DFT results

* Ga2Mo2Ti (100) surface (P4/mbm, #127), 10.0 Å film: r²SCAN+SOC work function 4.28 eV